Calculated properties

[HSE06] hexagonal CaCdPH (No. 186), ε_biax = +2% in the (0001) plane, all other strains zero: calculated lowest direct bandgap = 2.016 eV, elastic strain energy = 6.334 meV per atom, direction-averaged in-plane stress σip (positive for tension) = 2.656 GPa
[HISS+SOC] Ba2LuScAu2Te6 (C2/m): calculated lowest direct bandgap = 1.219 eV, harmonic mean of the directional hole effective masses = 0.244 mₑ
[HSE06] hexagonal BaO (No. 186): calculated lowest direct bandgap = 3.807 eV; vs experiment: BaO (NaCl type, Fm-3m): smallest direct gap = 3.98 eV (single crystal, 2 K, direct gap at X point)
[LDA] monoclinic Al2SnGeO7 (No. 8): calculated lowest direct bandgap = 2.786 eV